Computed values

According to RPBE on rescaled r2SCAN geometries, the Mn-N pair (Mn on Ru's site and interstitial N) in hexagonal Ru [P6_3/mmc] (pair at 1.78 Å in a cell of 96 lattice sites, no bridging host atoms, 3 Ru in the first shell of N) (remark: not checked against measurements; the functionals find different magnetic states) has an E_bind (> 0 attractive, < 0 repulsive) of 0.356 eV.